First-principles data

With r2SCAN+rVV10, we obtain for trigonal Tl2SnAs2Se6 (P-3, #147) a m* of holes parallel to the (001) plane of 0.74 m_e and a c-axis hole effective mass of 1.3 m_e.
With DFT (r2SCAN), we obtain for tetragonal ScCo2Zn4 (I4/mmm, #139) a per-atom electron population of the occupied Sc(3d) states of 2.3, an E_F-referenced center of mass of the occupied Sc 3d partial DOS of -2.04 eV, a per-atom electron population of the occupied Co(3d) states of 7.9, an E_F-referenced center of mass of the occupied Co 3d partial DOS of -2.26 eV, a per-atom electron population of the occupied Zn(3d) states of 9.9 and an E_F-referenced center of mass of the occupied Zn 3d partial DOS of -7.49 eV.
With DFT (r2SCAN), we obtain for orthorhombic Ni6B2As (Immm, #71) an avg. Bader vol. (Ni) of 10.0 Å^3, an avg. Bader vol. (B) of 6.9 Å^3 and an avg. Bader vol. (As) of 13.4 Å^3.
With r2SCAN+rVV10 shifted to the HSE06 gap, we obtain for orthorhombic Cs2InAs (Amm2, #38) a theoretical absorption onset relative to the band gap of 0.00 eV, a direct absorption edge (α = 10 μm⁻¹) of 1.47 eV, an absorption coefficient at 589 nm from direct transitions of 15 per μm and a η_max of an ideal 0.5 μm thick solar cell (direct transitions only) of 21.9 %.